Calculated properties

| formula | case | functional | remark | log10(k/s⁻¹) from the adsorbed state at 300 °C | log10(k/s⁻¹) from the adsorbed state at 400 °C |
|---|---|---|---|---|---|
| α-cristobalite SiO2(101) surface with 4.9 single silanol groups/nm² | reaction O-As(NMe2)2* + H2O → O-As(NMe2)(OH)* + HNMe2 (co-reactant's ligand exchange; following O-H* + As(NMe2)3 → O-As(NMe2)2* + HNMe2; the grafted As is bonded to one O of the surface), slab area 1.63 nm² per cell | transition-state theory on r2SCAN+rVV10 | this method missed its lab check on barriers | 3.6 | 4.9 |